Relaxed structures from a DFT study of Mg on Hf's site next to Ta on Hf's site in HfZrO4 (Pc)

They can include metastable forms and reference structures, such as a clean host or a free molecule. Learned potentials proposed many of the starting structures, and made any amorphous part.

A periodic cell (Hf50MgO208TaZr52, net moment 1 μB), relaxed in r2SCAN:
312
Lattice="-5.2655 -15.1533 0 0.046 5.0511 -15.2341 15.7811 0 5.078" pbc="T T T"
O -3.793 -10.281 -13.969
O -1.093 -4.826 -14.014
O 1.458 -0.197 -13.968
O -1.153 0.226 -13.93
O 0.708 -2.906 -13.504
O 0.737 -7.929 -13.428
O -1.899 -7.188 -13.417
O 0.736 2.176 -13.415
O 3.361 2.889 -13.416
O -1.891 -2.164 -13.31
Zr -2.748 -8.912 -12.693
Zr 2.52 -8.93 -12.689
Zr -0.103 -6.233 -12.695
Zr 2.528 -3.875 -12.698
Zr -2.748 -3.821 -12.668
Zr -0.154 -1.171 -12.703
Zr 5.146 -1.179 -12.69
Zr 2.497 1.186 -12.695
Zr 5.143 3.871 -12.696
O -4.003 -10.284 -11.417
O 1.259 -10.29 -11.416
O -1.374 -9.91 -11.415
O 3.891 -9.912 -11.408
O 1.265 -5.237 -11.422
O 6.523 -5.235 -11.407
O -1.365 -4.863 -11.433
O 3.891 -4.861 -11.413
O 1.255 -0.184 -11.416
O 6.509 -0.186 -11.413
O 3.885 0.19 -11.418
O 9.126 0.16 -11.419
O 11.789 4.864 -11.411
O -3.324 -7.907 -10.869
O 1.945 -7.909 -10.87
O 7.21 -7.91 -10.863
O -0.685 -7.242 -10.873
O 4.58 -7.241 -10.862
O 1.937 -2.851 -10.9
O 7.234 -2.857 -10.865
O 4.582 -2.191 -10.862
O 9.921 -2.201 -10.862
O 1.944 2.192 -10.861
O 7.206 2.189 -10.86
O 12.485 2.199 -10.852
O 4.576 2.866 -10.865
O 9.838 2.851 -10.871
O -0.673 -2.18 -10.833
Hf -2.43 -11.274 -10.157
Hf 0.206 -8.929 -10.156
Hf 5.471 -8.933 -10.153
Hf 10.735 -8.933 -10.154
Hf -2.429 -6.218 -10.167
Hf 2.843 -6.228 -10.155
Hf 0.208 -3.873 -10.158
Hf 5.476 -3.874 -10.15
Hf 2.83 -1.169 -10.167
Hf 0.201 1.17 -10.157
Hf 5.463 1.178 -10.158
Hf 10.752 1.152 -10.155
Hf 8.111 3.871 -10.154
Hf 8.098 -6.235 -10.145
Hf 10.709 -3.909 -10.115
Hf 8.097 -1.163 -10.149
Hf 13.372 3.873 -10.142
Mg 13.42 -1.108 -10.019
O -3.814 -10.292 -8.891
O 1.452 -10.294 -8.887
O 6.719 -10.282 -8.887
O -1.18 -9.911 -8.89
O 4.086 -9.912 -8.885
O 9.357 -9.904 -8.88
O 1.457 -5.238 -8.895
O 6.727 -5.233 -8.883
O 12.016 -5.217 -8.896
O -1.182 -4.861 -8.905
O 4.093 -4.863 -8.89
O 9.356 -4.878 -8.875
O 1.45 -0.193 -8.891
O 6.713 -0.194 -8.898
O 11.948 -0.179 -8.894
O 4.079 0.19 -8.893
O 9.328 0.201 -8.9
O 8.623 -2.171 -8.353
O 0.716 -7.935 -8.341
O 5.979 -7.93 -8.336
O 11.256 -7.922 -8.344
O -1.922 -7.216 -8.344
O 3.344 -7.217 -8.333
O 8.613 -7.22 -8.328
O 0.715 -2.889 -8.335
O 5.982 -2.881 -8.337
O 11.227 -2.906 -8.307
O 3.344 -2.17 -8.348
O 0.711 2.163 -8.33
O 5.973 2.161 -8.333
O 11.246 2.181 -8.333
O 3.344 2.887 -8.334
O 8.606 2.892 -8.328
O 13.871 2.897 -8.319
Zr -0.133 -11.283 -7.613
Zr 5.137 -11.288 -7.61
Zr -2.766 -8.918 -7.615
Zr 2.501 -8.923 -7.612
Zr 7.767 -8.922 -7.607
Zr -0.134 -6.232 -7.626
Zr 5.135 -6.235 -7.608
Zr 10.406 -6.242 -7.593
Zr 2.502 -3.869 -7.614
Zr 7.768 -3.858 -7.604
Zr -0.138 -1.186 -7.612
Zr 5.126 -1.182 -7.619
Zr 10.425 -1.159 -7.647
Zr 2.495 1.181 -7.619
Zr 7.767 1.183 -7.619
Zr 13.025 1.15 -7.649
Zr 15.659 3.86 -7.612
O -1.386 -4.861 -6.352
O -4.029 -10.293 -6.338
O 1.239 -10.289 -6.323
O 6.507 -10.289 -6.331
O -1.393 -9.918 -6.334
O 3.872 -9.91 -6.328
O 9.139 -9.911 -6.326
O 1.244 -5.245 -6.338
O 6.504 -5.237 -6.33
O 11.768 -5.242 -6.328
O 3.873 -4.862 -6.333
O 9.135 -4.865 -6.33
O 1.242 -0.192 -6.336
O 6.513 -0.192 -6.345
O 11.786 -0.198 -6.331
O 3.875 0.187 -6.339
O 9.154 0.195 -6.346
O 14.41 0.196 -6.322
O -3.338 -12.97 -5.784
O -0.705 -12.296 -5.784
O -3.335 -7.921 -5.779
O 1.931 -7.915 -5.779
O 7.189 -7.909 -5.781
O -0.702 -7.248 -5.805
O 4.558 -7.24 -5.777
O 9.825 -7.245 -5.78
O 1.931 -2.864 -5.786
O 7.194 -2.858 -5.784
O -0.699 -2.191 -5.779
O 4.56 -2.191 -5.791
O 9.831 -2.187 -5.787
O 7.195 2.188 -5.783
O 12.46 2.186 -5.78
O 9.827 2.866 -5.774
O 15.101 2.87 -5.77
O 12.467 -2.873 -5.748
Hf -2.445 -11.287 -5.091
Hf 2.821 -11.277 -5.074
Hf 8.084 -11.287 -5.077
Hf 0.193 -8.916 -5.069
Hf 5.452 -8.931 -5.074
Hf 10.719 -8.936 -5.074
Hf -2.441 -6.22 -5.096
Hf 2.817 -6.223 -5.076
Hf 8.082 -6.226 -5.073
Hf 0.19 -3.88 -5.082
Hf 5.452 -3.875 -5.075
Hf 10.712 -3.872 -5.077
Hf 2.819 -1.175 -5.078
Hf 8.103 -1.171 -5.088
Hf 13.359 -1.168 -5.075
Hf 0.183 1.165 -5.075
Hf 5.457 1.166 -5.087
Hf 10.731 1.176 -5.082
O -3.828 -10.299 -3.822
O 1.436 -10.303 -3.783
O 6.696 -10.295 -3.808
O -1.199 -9.916 -3.809
O 4.061 -9.905 -3.803
O 9.332 -9.912 -3.803
O 1.425 -5.244 -3.808
O 6.699 -5.24 -3.808
O 11.964 -5.247 -3.814
O -1.201 -4.872 -3.832
O 4.065 -4.866 -3.811
O 9.331 -4.862 -3.81
O 1.434 -0.194 -3.811
O 6.7 -0.191 -3.819
O 11.967 -0.191 -3.807
O 4.066 0.191 -3.814
O 9.333 0.191 -3.815
O 14.599 0.194 -3.801
O -4.57 -12.986 -3.258
O 0.689 -12.988 -3.266
O -1.942 -12.261 -3.253
O 3.326 -12.269 -3.256
O 0.704 -7.929 -3.253
O 5.957 -7.937 -3.253
O 11.226 -7.939 -3.253
O -1.918 -7.231 -3.284
O 8.591 -7.218 -3.253
O 0.697 -2.895 -3.257
O 5.957 -2.887 -3.255
O 3.329 -2.169 -3.26
O 8.591 -2.164 -3.261
O 8.589 -12.268 -3.249
O 3.319 -7.214 -3.243
O 11.218 -2.89 -3.25
O 13.859 -2.162 -3.248
O 11.223 2.163 -3.25
Zr -2.772 -8.927 -2.597
Zr -2.789 -13.977 -2.54
Zr -0.162 -11.302 -2.539
Zr 5.109 -11.289 -2.534
Zr 10.376 -11.29 -2.536
Zr 2.475 -8.909 -2.535
Zr 7.744 -8.922 -2.535
Zr -0.175 -6.21 -2.533
Zr 5.117 -6.231 -2.535
Zr 10.381 -6.232 -2.539
Zr 2.48 -3.87 -2.533
Zr 7.751 -3.867 -2.535
Zr 13.01 -3.869 -2.548
Zr -0.16 -1.199 -2.526
Zr 5.114 -1.183 -2.538
Zr 10.382 -1.181 -2.537
Zr 7.749 1.177 -2.547
Zr 13.013 1.178 -2.529
O 6.479 -10.288 -1.253
O 3.822 -9.931 -1.252
O 1.248 -5.287 -1.251
O 6.491 -5.242 -1.254
O 11.762 -5.243 -1.266
O -1.348 -4.873 -1.268
O 3.868 -4.861 -1.256
O 9.125 -4.865 -1.259
O 1.228 -0.185 -1.258
O 6.491 -0.179 -1.261
O 11.754 -0.19 -1.253
O 3.855 0.19 -1.257
O 9.119 0.195 -1.257
O 1.13 -10.215 -1.22
O -1.43 -9.869 -1.234
O 9.119 -9.913 -1.248
O 14.387 0.183 -1.246
O 7.18 -12.962 -0.701
O -3.358 -12.946 -0.72
O 1.893 -12.929 -0.737
O -0.727 -12.285 -0.717
O 4.547 -12.296 -0.698
O 9.812 -12.295 -0.703
O 7.174 -7.909 -0.704
O -0.682 -7.376 -0.695
O 4.524 -7.257 -0.713
O 9.815 -7.241 -0.7
O 1.911 -2.875 -0.713
O 7.176 -2.858 -0.709
O 12.448 -2.861 -0.721
O -0.71 -2.184 -0.691
O 4.546 -2.186 -0.707
O 9.809 -2.189 -0.71
O 1.894 -7.955 -0.639
Hf 0.17 -13.979 -0.005
Hf 5.442 -13.985 0.006
Hf -2.462 -11.276 -0.002
Hf 2.814 -11.291 0.019
Hf 8.073 -11.282 0.008
Ta 0.168 -8.895 0.001
Hf 5.439 -8.927 0.005
Hf 10.7 -8.931 -0.001
Hf 2.81 -6.214 0.008
Hf 8.074 -6.223 0.003
Hf 0.146 -3.912 -0.006
Hf 5.44 -3.874 0
Hf 10.717 -3.87 -0.001
Hf 2.797 -1.184 0
Hf 8.075 -1.175 0.002
Hf 13.338 -1.19 0.018
O 11.96 -5.25 1.247
O -1.212 -14.953 1.265
O 1.43 -10.28 1.255
O 6.693 -10.29 1.27
O 4.064 -9.915 1.273
O 9.328 -9.913 1.278
O 6.684 -5.24 1.268
O 4.045 -4.866 1.261
O 9.317 -4.848 1.261
O 6.685 -0.184 1.26
O 11.956 -0.186 1.269
O 9.322 0.186 1.27
O 14.586 0.185 1.277
O 5.95 -12.986 1.823
O 3.317 -12.269 1.82
O 8.584 -12.266 1.828
O 5.945 -7.936 1.822
O 11.232 -7.936 1.836
O 3.306 -7.216 1.827
O 8.582 -7.218 1.821
O 5.941 -2.885 1.821
O 11.223 -2.877 1.799
O 8.573 -2.163 1.821
O 13.845 -2.178 1.834
Zr 7.736 -13.978 2.546
Zr 5.113 -11.287 2.549
Zr 7.741 -8.916 2.54
Zr 10.384 -6.202 2.527
Zr 7.732 -3.868 2.544
Zr 10.375 -1.201 2.547
Zr 10.369 -11.287 2.553
Zr 13.015 -3.915 2.588
O 11.749 -10.246 3.82
O 9.105 -9.915 3.836
O 11.676 -5.167 3.757
O 14.377 0.192 3.83
O 9.803 -12.286 4.378
O 12.419 -7.805 4.361

A periodic cell (Hf50MgO208TaZr52, charge -1), relaxed in r2SCAN:
312
Lattice="-5.2655 -15.1533 0 0.046 5.0511 -15.2341 15.7811 0 5.078" pbc="T T T"
O -3.795 -10.289 -13.966
O -1.097 -4.828 -14.012
O 1.455 -0.203 -13.97
O -1.16 0.215 -13.934
O 0.705 -2.914 -13.507
O 0.735 -7.935 -13.423
O -1.897 -7.191 -13.408
O 0.731 2.168 -13.416
O 3.358 2.885 -13.414
O -1.889 -2.165 -13.299
Zr -2.753 -8.912 -12.696
Zr 2.519 -8.93 -12.689
Zr -0.104 -6.236 -12.695
Zr 2.521 -3.876 -12.702
Zr -2.748 -3.83 -12.68
Zr -0.159 -1.177 -12.71
Zr 5.143 -1.182 -12.689
Zr 2.493 1.182 -12.698
Zr 5.142 3.869 -12.694
O -4.006 -10.284 -11.417
O 1.256 -10.288 -11.414
O -1.376 -9.908 -11.414
O 3.888 -9.907 -11.407
O 1.265 -5.238 -11.422
O 6.525 -5.237 -11.412
O -1.364 -4.862 -11.433
O 3.89 -4.86 -11.416
O 1.252 -0.185 -11.416
O 6.5 -0.182 -11.413
O 3.879 0.192 -11.417
O 9.109 0.183 -11.411
O 11.786 4.869 -11.409
O -3.319 -7.91 -10.866
O 1.944 -7.908 -10.868
O 7.211 -7.903 -10.859
O -0.682 -7.239 -10.868
O 4.58 -7.237 -10.86
O 1.934 -2.852 -10.9
O 7.198 -2.857 -10.871
O 4.569 -2.189 -10.862
O 9.826 -2.179 -10.854
O 1.942 2.193 -10.863
O 7.198 2.196 -10.859
O 4.572 2.868 -10.865
O 9.835 2.862 -10.868
O -0.67 -2.177 -10.826
O 12.479 2.206 -10.85
Hf -2.433 -11.272 -10.157
Hf 0.205 -8.928 -10.154
Hf 5.475 -8.928 -10.151
Hf 10.736 -8.931 -10.153
Hf -2.43 -6.218 -10.168
Hf 2.841 -6.227 -10.155
Hf 8.119 -6.215 -10.154
Hf 0.206 -3.873 -10.158
Hf 5.471 -3.875 -10.155
Hf 10.784 -3.838 -10.158
Hf 2.825 -1.167 -10.166
Hf 8.088 -1.172 -10.156
Hf 0.2 1.169 -10.157
Hf 5.458 1.179 -10.155
Hf 10.74 1.155 -10.154
Hf 8.108 3.874 -10.151
Mg 13.359 -1.22 -10.05
Hf 13.372 3.871 -10.14
O -3.816 -10.292 -8.889
O 1.451 -10.29 -8.884
O 6.721 -10.281 -8.886
O -1.181 -9.911 -8.888
O 4.088 -9.91 -8.884
O 9.358 -9.907 -8.88
O 1.455 -5.238 -8.895
O 6.722 -5.236 -8.891
O 12.014 -5.228 -8.886
O -1.183 -4.859 -8.903
O 4.087 -4.863 -8.89
O 9.359 -4.859 -8.892
O 1.447 -0.191 -8.887
O 6.696 -0.188 -8.891
O 11.936 -0.19 -8.904
O 4.071 0.194 -8.892
O 9.316 0.209 -8.896
O 0.716 -7.933 -8.34
O 5.978 -7.932 -8.33
O 11.253 -7.924 -8.341
O -1.919 -7.217 -8.346
O 3.344 -7.217 -8.333
O 8.615 -7.214 -8.336
O 0.715 -2.889 -8.333
O 5.977 -2.884 -8.336
O 11.231 -2.896 -8.309
O 3.341 -2.168 -8.346
O 8.605 -2.154 -8.333
O 0.71 2.165 -8.329
O 5.97 2.168 -8.331
O 11.246 2.178 -8.33
O 3.342 2.889 -8.336
O 8.604 2.894 -8.326
O 13.871 2.891 -8.32
Zr 10.415 -1.155 -7.65
Zr 13.024 1.135 -7.664
Zr -0.139 -11.282 -7.605
Zr 5.138 -11.288 -7.61
Zr -2.768 -8.916 -7.616
Zr 2.499 -8.921 -7.609
Zr 7.772 -8.916 -7.611
Zr -0.136 -6.233 -7.623
Zr 5.136 -6.232 -7.612
Zr 10.407 -6.217 -7.621
Zr 2.502 -3.868 -7.614
Zr 7.776 -3.862 -7.62
Zr -0.138 -1.184 -7.611
Zr 5.126 -1.18 -7.621
Zr 2.493 1.189 -7.61
Zr 7.761 1.181 -7.62
Zr 15.658 3.855 -7.613
O -1.388 -4.862 -6.35
O -4.026 -10.292 -6.332
O 1.237 -10.288 -6.319
O 6.507 -10.289 -6.333
O -1.397 -9.912 -6.33
O 3.873 -9.911 -6.328
O 9.137 -9.914 -6.33
O 1.245 -5.244 -6.339
O 6.51 -5.238 -6.336
O 11.77 -5.243 -6.327
O 3.876 -4.862 -6.335
O 9.142 -4.859 -6.336
O 1.242 -0.188 -6.332
O 6.512 -0.19 -6.341
O 11.786 -0.2 -6.337
O 3.875 0.187 -6.337
O 9.153 0.199 -6.343
O 14.409 0.195 -6.324
O -3.334 -12.962 -5.775
O -0.707 -12.294 -5.781
O -3.339 -7.905 -5.802
O 1.935 -7.914 -5.779
O 7.193 -7.91 -5.783
O -0.697 -7.246 -5.801
O 4.563 -7.239 -5.779
O 9.826 -7.242 -5.791
O 1.934 -2.863 -5.786
O 7.198 -2.862 -5.783
O -0.697 -2.191 -5.778
O 4.563 -2.191 -5.788
O 9.836 -2.183 -5.782
O 7.196 2.19 -5.782
O 12.462 2.183 -5.783
O 9.83 2.868 -5.772
O 15.103 2.87 -5.769
O 12.47 -2.876 -5.748
Hf -2.449 -11.263 -5.061
Hf 2.823 -11.277 -5.073
Hf 8.084 -11.29 -5.081
Hf 0.185 -8.921 -5.058
Hf 5.456 -8.93 -5.077
Hf 10.716 -8.928 -5.08
Hf -2.442 -6.221 -5.089
Hf 2.82 -6.224 -5.077
Hf 8.091 -6.225 -5.081
Hf 0.191 -3.88 -5.081
Hf 5.459 -3.876 -5.079
Hf 10.717 -3.871 -5.079
Hf 2.822 -1.174 -5.077
Hf 8.103 -1.174 -5.089
Hf 13.36 -1.172 -5.078
Hf 0.189 1.171 -5.069
Hf 5.456 1.172 -5.082
Hf 10.735 1.175 -5.085
O -3.826 -10.277 -3.798
O 1.448 -10.302 -3.782
O 6.7 -10.295 -3.81
O -1.18 -9.928 -3.804
O 4.069 -9.907 -3.804
O 9.334 -9.911 -3.809
O 1.431 -5.243 -3.81
O 6.704 -5.242 -3.812
O 11.967 -5.246 -3.812
O -1.195 -4.866 -3.833
O 4.07 -4.866 -3.813
O 9.333 -4.862 -3.811
O 1.438 -0.196 -3.808
O 6.702 -0.197 -3.817
O 11.968 -0.192 -3.809
O 4.07 0.187 -3.812
O 9.335 0.191 -3.814
O 14.598 0.194 -3.801
O -4.566 -12.988 -3.252
O 0.695 -12.993 -3.264
O 3.331 -12.27 -3.254
O 0.714 -7.93 -3.251
O 5.959 -7.938 -3.256
O 11.225 -7.937 -3.263
O -1.913 -7.226 -3.288
O 8.593 -7.219 -3.262
O 0.7 -2.895 -3.258
O 5.959 -2.891 -3.255
O 11.219 -2.889 -3.251
O 3.331 -2.172 -3.259
O 8.592 -2.164 -3.259
O 11.227 2.161 -3.253
O -1.938 -12.271 -3.247
O 8.591 -12.268 -3.25
O 3.325 -7.214 -3.247
O 13.86 -2.16 -3.246
Zr -2.785 -13.98 -2.533
Zr -0.162 -11.294 -2.538
Zr 5.115 -11.29 -2.536
Zr 10.378 -11.284 -2.535
Zr -2.8 -8.86 -2.475
Zr 2.484 -8.911 -2.535
Zr 7.75 -8.922 -2.538
Zr -0.173 -6.213 -2.537
Zr 5.121 -6.231 -2.538
Zr 10.382 -6.234 -2.536
Zr 2.482 -3.872 -2.531
Zr 7.753 -3.869 -2.536
Zr 13.009 -3.867 -2.545
Zr -0.161 -1.202 -2.526
Zr 5.116 -1.186 -2.538
Zr 10.382 -1.182 -2.536
Zr 7.749 1.176 -2.547
Zr 13.015 1.177 -2.529
O 6.484 -10.29 -1.256
O 3.837 -9.934 -1.255
O 9.119 -9.917 -1.257
O 1.249 -5.292 -1.252
O 6.492 -5.243 -1.256
O 11.758 -5.238 -1.263
O -1.357 -4.894 -1.269
O 3.868 -4.866 -1.257
O 9.124 -4.863 -1.257
O 1.225 -0.195 -1.255
O 6.493 -0.185 -1.26
O 11.754 -0.191 -1.253
O 3.856 0.176 -1.257
O 9.121 0.192 -1.256
O 1.158 -10.23 -1.221
O -1.383 -9.911 -1.235
O 14.387 0.182 -1.245
O -3.344 -12.973 -0.7
O 7.179 -12.963 -0.705
O 1.901 -12.94 -0.729
O -0.724 -12.304 -0.712
O 4.551 -12.297 -0.699
O 9.813 -12.296 -0.704
O 7.172 -7.909 -0.709
O -0.651 -7.391 -0.714
O 4.527 -7.257 -0.716
O 9.807 -7.246 -0.715
O 1.909 -2.882 -0.711
O 7.176 -2.86 -0.708
O 12.449 -2.859 -0.721
O -0.715 -2.196 -0.695
O 4.544 -2.194 -0.708
O 9.81 -2.191 -0.71
O 1.913 -7.97 -0.636
Hf 0.171 -13.985 -0.004
Hf 5.446 -13.986 0.007
Hf -2.461 -11.28 -0.003
Hf 2.817 -11.291 0.013
Hf 8.075 -11.278 0.004
Ta 0.17 -8.911 -0.01
Hf 5.441 -8.929 0.002
Hf 10.712 -8.925 0.006
Hf 2.807 -6.222 0.006
Hf 8.078 -6.226 0.006
Hf 0.134 -3.927 -0.007
Hf 5.439 -3.879 0
Hf 10.718 -3.874 0.01
Hf 2.794 -1.191 0
Hf 8.078 -1.178 0.002
Hf 13.339 -1.19 0.022
O -1.213 -14.958 1.266
O 1.428 -10.291 1.256
O 6.691 -10.289 1.268
O 4.061 -9.916 1.27
O 9.321 -9.913 1.263
O 6.683 -5.24 1.267
O 11.968 -5.242 1.252
O 4.043 -4.869 1.261
O 9.324 -4.857 1.269
O 6.687 -0.189 1.264
O 11.961 -0.179 1.271
O 9.324 0.185 1.271
O 14.591 0.184 1.279
O 5.949 -12.984 1.824
O 3.317 -12.27 1.821
O 8.582 -12.269 1.82
O 5.936 -7.936 1.817
O 11.208 -7.921 1.802
O 3.301 -7.216 1.829
O 8.567 -7.218 1.816
O 5.937 -2.885 1.819
O 11.224 -2.867 1.797
O 8.574 -2.165 1.82
O 13.845 -2.18 1.834
Zr 5.113 -11.285 2.548
Zr 10.374 -11.275 2.543
Zr 7.742 -8.915 2.542
Zr 7.73 -3.868 2.544
Zr 10.377 -1.197 2.549
Zr 7.741 -13.969 2.552
Zr 10.378 -6.218 2.56
Zr 13.013 -3.919 2.598
O 11.752 -10.318 3.831
O 9.119 -9.907 3.815
O 11.655 -5.142 3.754
O 14.375 0.185 3.831
O 12.41 -7.907 4.34
O 9.799 -12.297 4.368
